Computed values

At the BLYP level, the Al-Cu compound Al3Cu2 [P-3m1, no. 164] (remark: doubtful: it includes the strain energy of another functional's geometry) shows an energy of formation of -0.2 eV/atom.
At the PBEsol level, SnAl2HfO6 [P4/mmm] (remark: doubtful: it includes the strain energy of another functional's geometry) shows an energy of formation of -2.6 eV/atom.
According to PBEsol, barium hafnium zirconium oxide (Ba2HfZrO6) [P4/mmm, no. 123] has an energy of formation of -3.4 eV/atom.
According to PBEsol, ordered Sn0.125Si0.375Ge0.5 [P3m1, no. 156] (remark: doubtful: it includes the strain energy of another functional's geometry) has an energy of formation of 0.1 eV/atom.